Simulation summary

We ran r2SCAN+rVV10 on 2D SnS (monolayer, SnS prototype) (at +2% biaxial strain, uniform polarization reversal at fixed lattice, s is the path length over all atoms) (remark: not checked against measurements) and found that its energy relative to the start at s = 0.17 Å is 32.7 meV per 4-atom cell, its energy relative to the start at s = 0.35 Å is 100.2 meV per 4-atom cell, its energy relative to the start at s = 0.54 Å is 126.8 meV per 4-atom cell, its energy relative to the start at s = 0.72 Å is 107.8 meV per 4-atom cell and its energy relative to the start at s = 0.91 Å is 88.9 meV per 4-atom cell.